{"formula": "(21-30)-oriented 180° domain wall in GaN with the wurtzite structure", "case": "IDB*-type boundary kinked every 2½ cells, advancing by displacement of its kinks, biaxially strained by -3% in the plane normal to the polar axis", "xc": "r2SCAN+rVV10", "remark": "this method missed its lab check", "interfacial expansion normal to the DW [pm]": 5}